Calculated properties

Compound & Space group & System & Theory & Remark & Result \\
\hline
orthorhombic AgRbH₂Br₄ & I222, #23 & (0 1 0) surface, 8.1 Å thick film & DFT-PBEsol & - & valence band maximum below the vacuum level 6.02 eV \\
trigonal intermetallic Ba₅Sr₂Au₂ & P-3m1, #164 & (11-20) surface, 6.7 Å thick film & r²SCAN+D3(BJ)-ATM+SOC & doubtful: it includes the strain energy of another functional's geometry & specific surface energy 0.46 J m-2 \\
tetragonal cobalt silicide Co₅Si & P4/mmm, #123 & (1 1 0) surface, 7.3 Å thick film & PET-OMat-S (machine-learned potential) & - & specific surface energy 2.15 J m-2 \\
monoclinic copper bismuth fluoride Cu₂BiF₈ & C2/m, #12 & - & r²SCAN+D3(BJ) & - & density of states within about 0.4 eV of the Fermi energy 0.183 states/eV per atom; spin polarisation of the electronic states near the Fermi level -38.99 %; maximum atom-resolved spin moment 0.937 μ_B \\
orthorhombic Ga₂InAs₂Sb & Imm2, #44 & (1 0 0) surface, 6.3 Å thick film & DFT-PBEsol & - & valence band maximum below the vacuum level 4.79 eV \\
tetragonal Rb₂PBr₅ & I4mm, #107 & - & DFT-HSE06 & - & calculated E_gap 3.10 eV \\
Ca2ZnNAs & P21/m & - & DFT-HSE06 & - & formation energy from the elements -0.94 eV/atom \\
tetragonal intermetallic TiTaRu₄Al₂ & P4/mmm, #123 & neutral Ti vacancy, 32-atom supercell, referenced to the pure elements & DFT-PBEsol & - & formation energy E_f 5.06 eV \\
hexagonal calcium silver phosphide CaAgP & P-62m, #189 & - & MACE-MPA-0+D3(BJ) (machine-learned potential) & - & highest Γ-point phonon frequency of the simulation cell 265.5 cm^-1 \\
tetragonal ordered Zr₀.₇₅Ti₀.₂₅N & I4/mmm, #139 & - & OFR2 & - & calculated E_gap 0.00 eV \\
platinum selenide PtSe₂ & - & Al substituting for Pt in a sheet, 1-in-12 replacement & DFT-HSE06 & - & workfunction 6.15 eV \\
WMoS3Se & Imm2 & Fe substituting for Mo (site 1 of 2), 1 in 4 & PBE0 & doubtful: the moment doesn't fit the electron count, so bands are partly filled on this k-mesh & calculated largest gap near EF 0.463 eV; calculated HOMO-LUMO gap 0.000 eV; cell spin magnetic moment 2.5 μ_B; maximum atom-resolved spin moment 3.197 μ_B \\